Relaxed structures from a DFT study of Ta on Si's site at the perfect 60° dislocation in Si (Fd-3m)

They can include metastable forms and reference structures, such as a clean host or a free molecule. Learned potentials proposed many of the starting structures, and made any amorphous part.

The defect in the dipole's cell (Si575Ta, charge +1), relaxed in r2SCAN:
576
Lattice="18.2425 -18.9558 -1.0481 21.6862 18.9558 0.6063 0 0 15.3992" pbc="T T T"
Si 23.839 -0.432 -0.223
Si 25.997 0.405 -0.213
Si 17.629 -2.763 -0.065
Si 19.816 -16.203 0.013
Si 22.104 -15.405 0.025
Si 20.052 -6.722 0.049
Si 22.266 -5.928 0.046
Si 15.479 -3.599 0.005
Si 22.109 -3.561 -0.039
Si 24.33 -2.763 -0.021
Si 15.473 -15.433 0.07
Si 15.635 -13.082 0.137
Si 22.273 -13.036 0.072
Si 17.842 -12.251 0.09
Si 24.548 -12.273 0.112
Si 17.892 -9.891 0.108
Si 24.596 -9.878 0.107
Si 20.104 -9.086 0.082
Si 13.501 -6.831 0.146
Si 26.848 -6.652 0.118
Si 15.644 -5.951 0.087
Si 29.11 -3.3 0.128
Si 11.298 -3.179 0.143
Si 13.544 -9.149 0.177
Si 26.852 -9.079 0.165
Si 29.098 -5.758 0.181
Si 11.344 -9.878 0.346
Si 10.89 -0.931 0.331
Si 31.538 -2.611 0.371
Si 32.159 -0.275 0.445
Si 9.13 -6.144 0.482
Si 38.78 -0.426 0.519
Si 34.459 0.405 0.532
Si 6.915 -6.786 0.601
Si 9.143 -3.858 0.588
Si 34.938 2.734 0.733
Si 4.987 -2.747 0.756
Si 30.814 3.866 0.909
Si 33.036 6.773 0.889
Si 5.429 -0.412 0.971
Si 7.705 0.308 1.04
Si 1.133 0.41 0.978
Si 30.819 6.148 1.027
Si 8.399 2.617 1.134
Si 28.605 9.862 1.136
Si 10.842 3.287 1.339
Si 10.842 5.741 1.294
Si 26.465 6.772 1.298
Si 13.088 9.058 1.313
Si 26.415 9.106 1.281
Si 24.301 13.065 1.346
Si 28.686 3.135 1.385
Si 17.679 5.91 1.426
Si 24.311 5.925 1.368
Si 13.095 6.632 1.356
Si 19.89 6.708 1.421
Si 19.837 9.071 1.396
Si 15.343 9.863 1.373
Si 22.048 9.875 1.369
Si 22.096 12.235 1.394
Si 15.388 12.26 1.375
Si 17.662 13.022 1.415
Si 24.454 15.417 1.42
Si 29.247 0.818 1.541
Si 15.625 2.723 1.489
Si 22.331 2.74 1.513
Si 17.834 3.545 1.505
Si 24.491 3.57 1.454
Si 17.824 15.391 1.467
Si 20.11 16.187 1.479
Si 13.976 -0.459 1.671
Si 20.555 -0.417 1.703
Si 16.115 0.386 1.656
Si 22.743 0.401 1.707
Si 27.254 -0.325 1.782
Si 18.751 -15.402 1.95
Si 18.759 -3.568 1.876
Si 25.556 -3.507 1.943
Si 14.378 -2.808 1.925
Si 20.945 -2.764 1.864
Si 16.512 -16.24 1.974
Si 18.928 -13.042 2.004
Si 21.168 -12.241 1.998
Si 21.221 -9.872 2.006
Si 16.803 -9.094 2.039
Si 23.46 -9.084 2.022
Si 16.742 -6.742 2.012
Si 23.424 -6.703 1.984
Si 18.927 -5.928 1.966
Si 25.662 -5.892 2.021
Si 12.365 -3.906 2.047
Si 27.813 -2.645 2.005
Si 14.592 -12.252 2.074
Si 14.619 -9.918 2.099
Si 27.976 -9.924 2.11
Si 30.232 -6.62 2.134
Si 12.438 -6.188 2.124
Si 10.241 -9.159 2.309
Si 32.52 -5.878 2.25
Si 32.643 -3.491 2.292
Si 10.232 -6.859 2.368
Si 34.986 -2.761 2.357
Si 35.48 -0.429 2.447
Si 31.377 0.704 2.444
Si 5.865 -5.965 2.549
Si 8.123 -2.952 2.548
Si 37.754 0.379 2.463
Si 5.935 -3.637 2.648
Si 33.988 3.635 2.686
Si 10.843 -0.897 2.776
Si 31.784 2.979 2.79
Si 34.075 5.961 2.787
Si 2.179 -0.399 2.903
Si 4.47 0.404 2.939
Si 8.563 -0.67 2.961
Si 4.95 2.74 2.996
Si 29.72 6.843 2.989
Si 29.699 9.143 3.041
Si 7.298 3.462 3.061
Si 7.42 5.854 3.093
Si 27.563 6.036 3.224
Si 9.71 6.595 3.196
Si 11.964 9.9 3.219
Si 25.318 9.917 3.203
Si 25.349 12.249 3.248
Si 12.15 2.623 3.319
Si 14.287 5.875 3.301
Si 21.015 5.913 3.346
Si 16.521 6.691 3.338
Si 23.201 6.719 3.298
Si 16.482 9.072 3.306
Si 23.142 9.076 3.281
Si 18.72 9.859 3.32
Si 18.771 12.228 3.336
Si 21.011 13.028 3.329
Si 19.003 2.746 3.445
Si 25.555 2.782 3.409
Si 14.397 3.492 3.378
Si 21.19 3.554 3.425
Si 27.636 3.706 3.383
Si 21.184 15.389 3.392
Si 23.427 16.22 3.372
Si 12.69 0.304 3.499
Si 17.23 -0.424 3.618
Si 19.398 0.4 3.604
Si 23.925 -0.406 3.665
Si 26.086 0.479 3.668
Si 15.491 -3.601 3.85
Si 22.112 -3.56 3.81
Si 17.638 -2.767 3.791
Si 24.329 -2.75 3.832
Si 19.818 -16.201 3.863
Si 15.474 -15.431 3.914
Si 22.101 -15.398 3.873
Si 22.271 -13.032 3.921
Si 17.847 -12.252 3.94
Si 20.105 -9.087 3.93
Si 20.053 -6.722 3.896
Si 15.645 -5.955 3.942
Si 22.266 -5.927 3.895
Si 11.221 -2.997 3.856
Si 15.638 -13.076 3.98
Si 24.545 -12.27 3.959
Si 17.893 -9.891 3.957
Si 24.594 -9.877 3.956
Si 26.851 -9.081 4.015
Si 26.845 -6.656 3.971
Si 29.099 -5.775 4.036
Si 29.099 -3.327 3.994
Si 13.55 -9.178 4.057
Si 13.516 -6.868 4.051
Si 11.344 -9.897 4.201
Si 31.526 -2.658 4.217
Si 9.138 -6.094 4.32
Si 6.923 -6.748 4.446
Si 9.136 -3.796 4.412
Si 38.792 -0.433 4.377
Si 32.156 -0.344 4.351
Si 34.461 0.401 4.383
Si 5.01 -2.749 4.622
Si 34.933 2.737 4.582
Si 33.025 6.751 4.744
Si 1.123 0.414 4.824
Si 30.809 3.799 4.788
Si 5.524 -0.423 4.863
Si 30.811 6.096 4.871
Si 7.872 0.288 4.978
Si 8.43 2.623 4.995
Si 28.6 9.901 4.985
Si 10.849 5.745 5.149
Si 26.426 6.857 5.106
Si 26.398 9.168 5.113
Si 10.858 3.295 5.199
Si 24.299 5.942 5.223
Si 13.1 6.634 5.207
Si 13.091 9.059 5.164
Si 19.837 9.072 5.245
Si 15.346 9.859 5.225
Si 22.05 9.876 5.215
Si 22.096 12.237 5.244
Si 15.393 12.251 5.23
Si 24.307 13.06 5.198
Si 15.616 2.724 5.333
Si 28.729 2.977 5.322
Si 24.444 3.588 5.315
Si 17.676 5.909 5.275
Si 19.889 6.706 5.269
Si 17.666 13.014 5.267
Si 17.833 15.38 5.322
Si 24.468 15.416 5.28
Si 20.113 16.182 5.33
Si 22.3 2.749 5.368
Si 17.832 3.541 5.35
Si 13.846 -0.503 5.491
Si 20.55 -0.418 5.543
Si 16.013 0.376 5.486
Si 22.712 0.406 5.529
Si 18.762 -3.574 5.729
Si 20.945 -2.765 5.712
Si 27.259 -0.329 5.659
Si 16.515 -16.236 5.822
Si 18.755 -15.405 5.801
Si 23.418 -6.709 5.835
Si 18.933 -5.932 5.817
Si 12.293 -3.734 5.81
Si 25.543 -3.515 5.792
Si 14.381 -2.81 5.762
Si 18.929 -13.044 5.857
Si 14.602 -12.273 5.928
Si 21.168 -12.244 5.851
Si 21.219 -9.875 5.858
Si 16.806 -9.095 5.889
Si 23.457 -9.089 5.873
Si 16.749 -6.741 5.863
Si 12.39 -6.059 5.939
Si 25.653 -5.897 5.874
Si 27.79 -2.648 5.855
Si 14.634 -9.947 5.958
Si 27.976 -9.922 5.96
Si 30.234 -6.624 5.99
Si 10.244 -9.138 6.147
Si 32.522 -5.883 6.103
Si 10.224 -6.836 6.207
Si 32.646 -3.496 6.15
Si 34.99 -2.764 6.207
Si 35.486 -0.431 6.303
Si 37.761 0.38 6.315
Si 31.378 0.659 6.299
Si 5.88 -5.952 6.407
Si 8.185 -2.949 6.421
Si 29.094 0.882 6.407
Si 5.98 -3.623 6.514
Si 34.008 3.63 6.55
Si 31.822 2.946 6.649
Si 34.082 5.956 6.637
Si 2.15 -0.397 6.742
Si 4.424 0.414 6.754
Si 4.944 2.744 6.84
Si 29.711 6.862 6.813
Si 8.767 -0.725 6.918
Si 7.295 3.476 6.902
Si 7.417 5.862 6.939
Si 29.704 9.161 6.875
Si 27.505 6.185 7.032
Si 9.708 6.6 7.045
Si 27.567 3.905 7.104
Si 23.194 6.734 7.149
Si 23.141 9.087 7.134
Si 11.965 9.899 7.072
Si 25.321 9.922 7.065
Si 25.36 12.256 7.106
Si 12.156 2.592 7.178
Si 25.563 2.792 7.231
Si 14.399 3.483 7.231
Si 14.286 5.868 7.154
Si 21.012 5.917 7.198
Si 16.521 6.687 7.191
Si 16.481 9.069 7.16
Si 18.72 9.857 7.173
Si 18.768 12.226 7.192
Si 21.008 13.024 7.182
Si 21.174 15.386 7.247
Si 23.412 16.218 7.218
Si 18.991 2.746 7.298
Si 21.172 3.557 7.279
Si 17.215 -0.422 7.435
Si 12.757 0.278 7.423
Si 19.387 0.398 7.435
Si 23.818 -0.408 7.493
Si 25.955 0.44 7.471
Si 17.628 -2.763 7.634
Si 19.814 -16.206 7.721
Si 22.102 -15.407 7.728
Si 20.049 -6.726 7.749
Si 22.261 -5.93 7.746
Si 15.479 -3.598 7.704
Si 22.105 -3.565 7.659
Si 24.312 -2.744 7.676
Si 15.491 -15.435 7.772
Si 15.641 -13.083 7.839
Si 22.272 -13.038 7.775
Si 17.846 -12.252 7.792
Si 24.547 -12.275 7.813
Si 17.892 -9.893 7.808
Si 24.594 -9.881 7.808
Si 20.103 -9.089 7.782
Si 13.503 -6.829 7.845
Si 26.844 -6.655 7.82
Si 15.645 -5.95 7.786
Si 29.097 -3.312 7.838
Si 11.3 -3.175 7.843
Si 13.546 -9.147 7.876
Si 26.85 -9.081 7.866
Si 29.096 -5.766 7.886
Si 11.346 -9.874 8.042
Si 10.893 -0.927 8.029
Si 31.533 -2.641 8.067
Si 9.13 -6.137 8.182
Si 32.21 -0.333 8.218
Si 6.914 -6.775 8.302
Si 9.144 -3.853 8.288
Si 38.77 -0.426 8.253
Si 34.488 0.394 8.252
Si 34.963 2.727 8.432
Si 4.987 -2.747 8.458
Si 30.798 3.858 8.595
Si 33.034 6.778 8.581
Si 5.428 -0.412 8.673
Si 7.705 0.308 8.74
Si 1.128 0.408 8.695
Si 30.819 6.141 8.693
Si 8.399 2.617 8.833
Si 28.597 9.877 8.835
Si 29.033 0.937 8.859
Si 28.636 3.189 9.002
Si 10.844 3.287 9.039
Si 10.843 5.74 8.994
Si 26.418 6.852 8.988
Si 13.09 9.056 9.015
Si 26.392 9.162 8.986
Si 24.302 13.063 9.048
Si 24.444 3.589 9.137
Si 17.679 5.912 9.128
Si 24.29 5.942 9.071
Si 13.097 6.63 9.057
Si 19.891 6.709 9.121
Si 19.838 9.073 9.097
Si 15.344 9.862 9.079
Si 22.049 9.877 9.069
Si 22.095 12.236 9.095
Si 15.389 12.259 9.09
Si 17.663 13.021 9.123
Si 24.455 15.415 9.122
Si 15.627 2.724 9.19
Si 22.299 2.749 9.216
Si 17.835 3.546 9.207
Si 17.822 15.39 9.187
Si 20.108 16.186 9.189
Si 13.978 -0.458 9.372
Si 20.521 -0.419 9.404
Si 27.176 -0.303 9.413
Si 16.118 0.387 9.357
Si 22.688 0.405 9.394
Si 18.755 -3.572 9.575
Si 25.542 -3.503 9.632
Si 14.38 -2.807 9.625
Si 20.938 -2.764 9.56
Si 16.502 -16.242 9.689
Si 18.744 -15.405 9.657
Si 18.924 -13.044 9.708
Si 21.164 -12.243 9.7
Si 21.218 -9.875 9.707
Si 16.798 -9.099 9.738
Si 23.457 -9.086 9.722
Si 16.739 -6.746 9.712
Si 23.419 -6.706 9.682
Si 18.923 -5.932 9.666
Si 25.653 -5.889 9.719
Si 12.366 -3.903 9.746
Si 27.781 -2.615 9.69
Si 14.582 -12.261 9.77
Si 14.615 -9.925 9.796
Si 27.975 -9.926 9.81
Si 30.229 -6.623 9.838
Si 12.44 -6.185 9.823
Si 10.243 -9.155 10.004
Si 32.511 -5.867 9.962
Si 32.616 -3.472 10.02
Si 31.128 0.706 10.028
Si 10.234 -6.856 10.066
Si 34.963 -2.753 10.07
Si 8.124 -2.951 10.248
Si 35.413 -0.414 10.214
Si 37.712 0.381 10.194
Si 5.865 -5.963 10.252
Si 5.937 -3.636 10.35
Si 31.785 2.929 10.431
Si 33.98 3.613 10.368
Si 10.845 -0.896 10.475
Si 34.065 5.943 10.473
Si 2.184 -0.402 10.61
Si 4.473 0.403 10.643
Si 8.566 -0.67 10.66
Si 4.951 2.739 10.699
Si 29.724 6.846 10.66
Si 29.704 9.146 10.73
Si 7.298 3.462 10.761
Si 7.42 5.853 10.794
Si 27.539 6.12 10.885
Si 9.71 6.594 10.896
Si 11.963 9.898 10.92
Si 25.312 9.93 10.922
Si 12.151 2.622 11.02
Si 27.595 3.815 10.984
Si 14.288 5.874 11.003
Si 16.523 6.69 11.041
Si 23.194 6.728 11.002
Si 16.483 9.07 11.011
Si 23.139 9.082 10.988
Si 18.722 9.857 11.024
Si 18.773 12.226 11.042
Si 25.347 12.258 10.961
Si 21.013 13.026 11.033
Si 25.549 2.799 11.064
Si 14.399 3.491 11.079
Si 21.183 3.559 11.131
Si 21.01 5.917 11.052
Si 21.185 15.387 11.099
Si 23.429 16.216 11.077
Si 12.692 0.304 11.2
Si 19 2.746 11.155
Si 17.226 -0.425 11.326
Si 23.879 -0.404 11.33
Si 19.391 0.399 11.313
Si 26.023 0.476 11.301
Si 22.107 -3.561 11.506
Si 17.637 -2.769 11.492
Si 24.321 -2.744 11.524
Si 19.816 -16.201 11.566
Si 15.441 -15.438 11.62
Si 22.1 -15.398 11.574
Si 22.27 -13.033 11.622
Si 17.834 -12.257 11.641
Si 20.1 -9.09 11.63
Si 20.049 -6.725 11.595
Si 15.643 -5.958 11.642
Si 22.263 -5.928 11.593
Si 15.49 -3.603 11.551
Si 11.222 -2.997 11.556
Si 15.621 -13.083 11.68
Si 24.544 -12.271 11.659
Si 17.887 -9.896 11.657
Si 24.592 -9.879 11.655
Si 26.847 -9.082 11.714
Si 13.514 -6.872 11.75
Si 26.837 -6.658 11.667
Si 29.084 -5.773 11.731
Si 29.076 -3.326 11.672
Si 13.547 -9.183 11.755
Si 11.341 -9.905 11.895
Si 31.464 -2.597 11.924
Si 9.139 -6.096 12.02
Si 6.925 -6.754 12.146
Si 9.136 -3.797 12.113
Si 38.786 -0.431 12.083
Si 31.831 -0.217 12.102
Si 34.262 0.426 12.108
Si 5.013 -2.75 12.324
Si 34.889 2.73 12.289
Si 30.846 3.778 12.425
Si 33.024 6.741 12.432
Si 1.12 0.415 12.525
Si 30.812 6.077 12.533
Si 5.532 -0.425 12.563
Si 7.877 0.287 12.678
Si 8.432 2.623 12.695
Si 28.769 2.875 12.733
Si 28.607 9.892 12.681
Si 10.849 5.745 12.849
Si 26.432 6.85 12.806
Si 26.403 9.167 12.829
Si 10.858 3.295 12.898
Si 24.302 5.945 12.924
Si 13.099 6.633 12.908
Si 13.09 9.058 12.865
Si 19.838 9.07 12.95
Si 15.344 9.862 12.927
Si 22.049 9.875 12.922
Si 22.098 12.236 12.948
Si 15.389 12.256 12.933
Si 24.308 13.06 12.91
Si 15.614 2.722 13.037
Si 24.468 3.59 12.988
Si 17.676 5.906 12.979
Si 19.889 6.704 12.975
Si 17.663 13.017 12.968
Si 17.824 15.384 13.025
Si 24.471 15.415 12.985
Si 20.108 16.183 13.031
Si 22.315 2.756 13.071
Si 17.83 3.539 13.057
Si 13.844 -0.505 13.195
Si 27.309 -0.307 13.164
Si 16.011 0.374 13.192
Si 22.722 0.413 13.217
Si 20.556 -0.418 13.253
Si 18.762 -3.574 13.43
Si 20.947 -2.765 13.411
Si 16.499 -16.236 13.52
Si 18.744 -15.405 13.499
Si 21.165 -12.243 13.55
Si 23.42 -6.705 13.532
Si 18.931 -5.934 13.517
Si 12.291 -3.739 13.51
Si 25.548 -3.503 13.482
Si 14.379 -2.814 13.462
Si 27.791 -2.624 13.539
Si 18.924 -13.044 13.555
Si 14.579 -12.286 13.629
Si 21.218 -9.874 13.557
Si 16.798 -9.102 13.589
Si 23.458 -9.087 13.572
Si 16.746 -6.745 13.563
Si 12.388 -6.065 13.639
Si 25.656 -5.891 13.572
Si 14.624 -9.957 13.658
Si 27.976 -9.92 13.658
Si 30.23 -6.616 13.683
Si 10.247 -9.15 13.845
Si 32.513 -5.861 13.796
Si 32.622 -3.464 13.836
Si 10.222 -6.845 13.906
Si 34.971 -2.749 13.899
Si 35.425 -0.408 13.968
Si 37.725 0.385 13.999
Si 5.883 -5.958 14.107
Si 8.185 -2.951 14.122
Si 30.878 0.713 14.138
Si 5.981 -3.628 14.214
Si 33.94 3.602 14.254
Si 34.054 5.932 14.336
Si 2.16 -0.397 14.434
Si 4.431 0.415 14.45
Si 31.736 2.909 14.353
Si 4.948 2.745 14.539
Si 29.759 6.838 14.502
Si 8.766 -0.727 14.618
Si 7.297 3.477 14.601
Si 7.418 5.863 14.638
Si 29.706 9.145 14.572
Ta 28.34 1.374 14.681
Si 27.563 6.15 14.706
Si 9.709 6.602 14.744
Si 27.643 3.841 14.805
Si 23.145 9.082 14.838
Si 11.964 9.904 14.769
Si 25.329 9.907 14.78
Si 25.364 12.246 14.815
Si 12.153 2.591 14.878
Si 25.584 2.78 14.91
Si 14.394 3.481 14.932
Si 14.284 5.867 14.854
Si 21.018 5.912 14.903
Si 16.518 6.686 14.89
Si 23.203 6.727 14.854
Si 16.48 9.066 14.858
Si 18.718 9.856 14.873
Si 18.768 12.224 14.888
Si 21.007 13.024 14.881
Si 21.177 15.384 14.942
Si 23.413 16.221 14.916
Si 19 2.745 15.001
Si 21.187 3.552 14.984
Si 17.221 -0.422 15.139
Si 12.752 0.276 15.123
Si 19.398 0.398 15.142
